First-principles data

Crystal, Symmetry, Case, Method, Result
Al2Co7, P-3m1, -, PBEsol+DMFT, largest screened d-shell local moment in the paramagnetic phase 1.473 μ_B; instantaneous d-shell moment (maximum over sites) 1.810 μ_B; mass enhancement m*/m 3.323
Cu5Mn3, P2/m, -, DFT (PBEsol), net magnetic moment μ 0.00 μ_B/atom
Hf2IrPdSi2, P21/m, -, optPBE-vdW, D(E) averaged from about 0.4 eV below to about 0.4 eV above E_F 0.521 states/eV per atom
Ni5Co, P4/mmm, (001)-plane biaxial strain: +1.5%, HSE06 hybrid DFT, D(E) averaged from about 0.2 eV below to about 0.2 eV above E_F 0.408 states/eV per atom; DOS spin polarization near E_F -54.21 %; max. atomic spin moment m_s 2.153 μ_B